[EAM (force field)] Ta3Ni2 in I4/mmm, (110) surface, 6.7 Å film: surface energy σ = 1.94 J m⁻²
[vdW-DF-cx] rhombohedral ZnZr2N in R-3m, (11-20) facet, 6.5 Å film (remark: doubtful: it includes the strain energy of another functional's geometry): surface energy σ = 2.32 J m⁻²
[DFT (PBEsol)] trigonal Al6Cu3Co in P3m1, (11-20) facet, 8.1 Å film: surface energy σ = 1.50 J m⁻²
[SevenNet-0 (machine-learned potential)] tetragonal Au2Ca2Ba in I4/mmm, (100) facet, 9.6 Å film: surface energy σ = 0.25 J m⁻²